Task: estimate the rev-vdW-DF2 result for subsurface interstitial H under the Cu(111) surface (the most weakly bound atom of an adsorbed layer of 9.9 H atoms/nm² (5 per cell), with the others left on the surface, most stable site up to 2.15 Å deep).
Answer: height of H above the clean surface's top atoms -0.97 Å, distance from H to the nearest Cu 1.83 Å, distance from H to the nearest other H of the layer 2.52 Å and Bader charge of H -0.23 e

Q: What does rev-vdW-DF2 give for adsorbed MoF6 on Mo(110) with preadsorbed Si at 10.7 atoms/nm² (1.12 nm² cell) (remark: the surface itself rearranges)?
A: The net Bader charge on the adsorbate is -1.59 e, the work function change on adsorption is 0.55 eV and the highest harmonic wavenumber of the adsorbate is 691 cm-1.

Q: What does ωB97M-V//ωB97X-D3(BJ) give for gaseous RuMeCl (name: chloro(methyl)ruthenium) (remark: a ground state's spin is unsure)?
A: The electronic energy of the triplet relative to the quintet is 0.06 eV.

Task: estimate the optB88-vdW on rev-vdW-DF2 geometries result for an ordered monolayer of the phosphonic acid C8H19O3P (R-PO(OH)2 → RPO3H* + ½ H2, R = octyl) on pristine (0001) facet of Co (remark: not checked against measurements; a small difference, which magnifies errors).
Answer: reaction energy per added molecule (on going from 3.17 to 3.81 per nm², negative if favourable) -2.6 eV and reaction energy per added molecule (on going from 3.81 to 4.76 per nm², negative if favourable) -3.0 eV

Q: What does rev-vdW-DF2 give for SiBr3CH3(a) → SiBr2CH3(a) + Br(a) on the Si-terminated (10-12) face of TaSi2?
A: The Si-Br distance in the transition state (breaking bond) is 2.42 Å, the magnitude of the transition state's imaginary frequency (rigid slab) is 60 cm-1, the net Bader charge on the adsorbate in the transition state is -0.18 e and the zero-point correction to the forward barrier is -0.03 eV.

Q: What does r2SCAN give for a Zn atom (bonded to 4 O at 1.91 to 2.02 Å) (the lower in coupling of 2 such) in underdense amorphous InGaZnO4 of density 5.24 g/cm³ (defect-free, quenched sample 7) (remark: such values missed their lab check; a learned potential made the glass)?
A: The quadrupole coupling C_Q of ⁶⁷Zn is -19.1 MHz and the field-gradient asymmetry η is 0.55.

Q: What does HSE06 on r2SCAN geometries give for an extra Mo atom in silicon-rich hydrogenated amorphous silicon nitride (SiN:H) with 13% H (charge +1, Fermi level at mid-gap, mean over cells' lowest sites) (remark: not checked against measurements; the glass is a bond-switching model)?
A: The solution energy (against a free Mo atom) is -2.91 eV.

Q: What does RPBE//rev-vdW-DF2 give for Pt2Si (211) (I4/mmm, tetragonal) (outer planes as cut: Pt/Pt/Si/Pt at depths of 0.0/0.8/1.3/1.7 Å, axes: 4.0 × 4.0 × 6.0 Å) (remark: not checked against measurements)?
A: The surface energy (at mid-range chemical potentials) is 1.6 J/m².

Q: What does HSE06 give for wurtzite-type Al0.75Sc0.25N substituted with magnesium on 18.8% of the cation sites and compensating nitrogen vacancies on 6.25% of the nitrogen sites (stress-free, one quasi-random Al27Sc12Mg9N45 cell, single domain) (remark: the same calculation in r2SCAN+rVV10 missed its lab check)?
A: The piezoelectric constant d33,f of a clamped film (along c) is 34.31 pm/V.

Q: What does r2SCAN+rVV10//rev-vdW-DF2 give for the reaction AlH(EtCp)* → Al(EtCp)* + H* on Al-terminated RuAl(100) (remark: the same calculation in rev-vdW-DF2 missed its lab check)?
A: The activation barrier from the adsorbed reactant is 0.89 eV.

Q: What does HSE06-D3(BJ)//r2SCAN+rVV10 give for the reaction O-H* + Si2Cl6 → O-Si(SiCl3)Cl2* + HCl at a full inhibitor layer of (dimethylamino)trimethylsilane (bound by SiMe3(NMe2) + H* → SiC3H9* + C2H7N; 2.8 per nm²), less one molecule per cell, on a-SiO2 with an OH site density of 4.1 sites/nm² (1.45 nm² cell) (remark: not checked against measurements; one patch of a glass that a learned potential made; the slab has a lower form)?
A: The transition-state energy (relative to the separated reactants) is 0.66 eV, the activation barrier (from the adsorbed state) is 1.35 eV, the shift of the transition-state energy by the inhibitor (inhibited less uninhibited surface, each at its best site) is 0.71 eV, the reaction energy (from the separated reactants to the adsorbed products) is -0.27 eV and the reaction energy (from the separated reactants to the separated products) is 0.01 eV.

Task: estimate the scalar-relativistic MP2 result for an isolated pair of neutral Kr and Ir atoms (lowest electronic state found, relative to the separate atoms) (remark: not checked against measurements; lacks spin-orbit coupling, which matters here; less sure, as one determinant describes the pair poorly).
Answer: interaction energy (2.8 Å apart) 0.059 eV

Q: What does RPBE on rescaled r2SCAN geometries give for a suspended (0001)-oriented film, 1.71 nm in thickness, of Ru (P63/mmc, hexagonal) (8 atomic layers, with 7.9 N atoms/nm² adsorbed in an ordered layer on the top face) (remark: this method missed its lab check on elements' work functions)?
A: The work function (mean of the top and bottom faces) is 5.25 eV.

Task: estimate the DD-PBE0 on HSE06 geometries result for the carbon vacancy (V_C) in 4H-SiC (4H polytype, charge +1, spin 1/2, on the quasi-cubic site of C, about Cs symmetry, nucleus: Si with 4 C at 1.88 to 1.89 Å, 5.1 Å from the atom with the most spin) (remark: the isotropic part lacks core polarization).
Answer: isotropic ²⁹Si hyperfine coupling a -14.0 MHz and axial ²⁹Si hyperfine coupling b (A∥ = a + 2b) -1.01 MHz

Q: What does r2SCAN give for an O atom (bonded to 3 In; 3.53 Å from the defect) at an O vacancy holding one H (charge -1; as H on metal; the missing O was bonded to 3 In; nearest metals Ga at 1.6 Å, In at 2.1 Å, In at 2.1 Å, In at 2.2 Å and In at 3.9 Å) in amorphous In-Ga-Zn oxide (In:Ga:Zn = 10:1:1) (remark: not checked against measurements; a learned potential made the glass; it may ionize in a larger cell; metals trap two of the electrons, and in HSE06 such forms are almost never as stable as charge +1; without the cell's charged background, about 0.2 eV higher per unit of positive charge; with the core hole its sign may differ)?
A: The initial-state O 1s binding-energy shift (relative to its element's mean in the defect-free film) is -0.66 eV and the initial-state O 1s binding-energy shift (relative to the same atom without the defect) is 0.06 eV.

Task: estimate the r2SCAN result for an O atom (bonded to 3 In at 2.09 to 2.14 Å) in In-Ga-Zn oxide (amorphous, 2:1:1 metal atomic ratio) (defect-free, quenched sample 6) (remark: such values missed their lab check; a learned potential made the glass).
Answer: quadrupole coupling C_Q of ¹⁷O 3.85 MHz and field-gradient asymmetry η 0.35